DFT results

## [Cr(C2H7NO)(C2H8NO)(OH)(H2O)2]3+ (solvent: water), octahedral, quartet, ligand bound by 2 alcohol OH and 1 amine N, protonated at amine N and coordinated alcohol O ×2; ligand, in any protonation state: ethanolamine
ωB97M-V/SMD//B3LYP-D4 with no outer waters results
spin population on Cr: 2.94